r2SCAN+SOC run on orthorhombic Y₄AlSe₂ [Cmcm], (0 1 0) surface plane, thickness t = 13.2 Å (remark: doubtful: it includes the strain energy of another functional's geometry) finished: surface energy = 1.01 J/m2
r²SCAN run on triclinic TiSn₃S₅Se₃ [P1] (remark: doubtful: the average over energy may be far from the value at the Fermi level itself, and can even change the other way) finished: density of states within about 0.4 eV of the Fermi level = 0.213 states/eV per atom
HSE run on tetragonal BaSrW₂O₈ [I4̄m2], (1 0 0) surface plane, thickness t = 7.8 Å finished: electron affinity = 2.03 eV
GGA-PBEsol run on orthorhombic Ag₃AsSe₄ [Pmn2₁], (1 0 0) surface plane, thickness t = 4.0 Å finished: electron affinity = 4.77 eV
rVV10 run on ScHI2 [Cmcm] finished: theoretical band gap = 1.89 eV
MACE-MPA-0+D3(BJ) (machine-learned potential) run on trigonal LaLuO₃ [P3m1], (112̄0) surface plane, thickness t = 7.5 Å finished: surface energy = 1.35 J/m2
PET-OMAD-S (machine-learned potential) run on tetragonal Y₈Al [I4/mmm] finished: formation energy = -0.05 eV/atom
GGA-PBEsol run on orthorhombic MnAlF₅ [Cmcm], Mn-site Li (LiMn), 1 in every 6 substituted finished: substitution energy = -1.69 eV
HSE run on cubic TiAl₁₂ [Im3̄] (remark: doubtful: it includes the strain energy of another functional's geometry) finished: formation energy = -0.08 eV/atom
vdW-DF-C09 run on Zr2Se3Te [C2/m], sheet, 2 layers finished: density of states within about 0.2 eV of the Fermi level = 0.099 states/eV per atom
PET-OMat-S (machine-learned potential) run on orthorhombic Pt₃Sn₂ [Pnma], (1 1 0) surface plane, thickness t = 8.9 Å finished: surface energy = 0.90 J/m2
HSE run on monoclinic Ti₅NbNi₆Ag₃ [Cm], well-separated dopants (remark: doubtful: it includes the strain energy of another functional's geometry) finished: interaction energy of the pair (negative for attraction) = -0.007 eV
GGA-PBEsol run on monoclinic Cs₂SrGe₂Se₄ [C2/m] finished: mean electron effective mass = 0.30 m_e
HSEsol run on orthorhombic ScOBr [Pmmn], 2D form, 3L finished: mean electron effective mass = 1.03 m_e
vdW-DF3-opt2 run on tetragonal TiNbSe [P4/nmm] finished: density of states within about 0.4 eV of the Fermi level = 0.649 states/eV per atom
r²SCAN run on Hf2As [P4/nmm] finished: lattice constant a = 3.877 Å, lattice constant c = 7.580 Å, density = 12.59 g/cm³, mean distance to the nearest neighbour = 2.747 Å, mean distance from Hf to its 5 nearest neighbours = 2.788 Å